Calculated properties

The (311) surface of CrRh3 (Pm-3m) (6.8 Å film) was studied in DFT (r2SCAN), where its density of electronic states g(E) within roughly 0.2 eV on either side of the Fermi level equals 1.227 states/eV per atom, its spin polarization near EF equals 24.70 % and its largest single-site spin moment (m_max) equals 3.389 μ_B. Within DFT-PBEsol, the (001) surface of NiV2S4 (C2/m) (5.2 Å film) is found to have an electron work function of 5.25 eV. tetragonal TaAu2Cu intermetallic (P4mm) was studied in DFT-PBEsol, where its V/N equals 15.7 Å^3/atom. Neutral interstitial vanadium in hexagonal CsVI3 (cesium vanadium iodide) (P63/mmc) (30-atom cell) was studied in SOGGA11-X (remark: not the ground state), where its computed maximum bandgap in the neighbourhood of the Fermi energy equals 3.941 eV, its computed E_gap (HOMO-LUMO) equals 3.941 eV, its net magnetic moment of the simulation cell (spin only) equals 15 μ_B and its largest single-site spin moment (m_max) equals 2.693 μ_B. Within hybrid DFT (HSE06), the (100) surface of ScZrTiAl (P4/nmm) (6.2 Å film) (remark: doubtful: it includes the strain energy of another functional's geometry) is found to have a surface energy γ of 1.63 J/m². Within rev-vdW-DF2, a neutral vacancy on the bismuth sublattice (VBi) in tetragonal HfZrBi intermetallic (I4mm) (27-atom cell, from the pure elements) (remark: doubtful: it includes the strain energy of another functional's geometry) is found to have an E_form of 2.81 eV. The (110) surface of LiTaIrAl (F-43m) (19.4 Å film) was studied in vdW-DF-C09 (remark: doubtful: it includes the strain energy of another functional's geometry), where its surface energy γ equals 2.76 J/m². Within r2SCAN+D3(BJ)-ATM, a neutral Se-on-S antisite (next to 1 Hf and 2 Pt) in HfPt3S2Se6 (Cm) (24-atom cell, from the pure elements) (remark: doubtful: it includes the strain energy of another functional's geometry) is found to have an E_form of 0.26 eV. Within r2SCAN+D4, a neutral vacancy on the tellurium sublattice (VTe) (site 2 of 3) in monoclinic InTe (indium telluride) (C2/m) (36-atom cell, In-rich) (remark: doubtful: it includes the strain energy of another functional's geometry) is found to have an E_form of 1.30 eV. Within DFT (LDA), a germanium-for-gallium substitution (GeGa) in D03 Fe3Ga (1 in 8) is found to have a density of electronic states g(E) within roughly 0.4 eV on either side of the Fermi level of 1.035 states/eV per atom, a spin polarization near EF of -27.04 %, a net magnetic moment of the simulation cell (spin only) of 47.13 μ_B and a largest single-site spin moment (m_max) of 2.380 μ_B. Within DFT-PBEsol, monoclinic Ag2GaS3 (silver gallium sulfide) (Cc) is found to have a wavenumber of the lowest-lying optical phonon at the Brillouin zone centre (negative if imaginary) of 39.44 cm-1. Within sX-LDA, an isolated sheet of monoclinic HfZrS2Se2 (Cm) (1 layer) (remark: doubtful) is found to have a conduction band minimum below the vacuum level of 5.31 eV. Within DFT (r2SCAN), the (010) surface plane of orthorhombic TaNbAu2 intermetallic (Cmm2) (8.4 Å film) is found to have a density of electronic states g(E) within roughly 0.2 eV on either side of the Fermi level of 0.730 states/eV per atom. Within hybrid DFT (HSE06), a (001)-oriented film of FeAs (iron arsenide) (about 9 Å thick, with Bi for the outermost As) (remark: doubtful) is found to have an electron work function of 4.29 eV. Within AM05, an isolated sheet of Pt3S2Te2Se2 (remark: doubtful: it includes the strain energy of another functional's geometry) is found to have an alloy formation energy referenced to the corresponding Pt3S2Se4 and Pt3S2Te4 sheets of 4.545 meV per atom. Within hybrid DFT (HSE06), the (100) surface plane of tetragonal Ag3Cu intermetallic (P4/nmm) (8.5 Å film) is found to have a density of electronic states g(E) within roughly 0.2 eV on either side of the Fermi level of 0.270 states/eV per atom.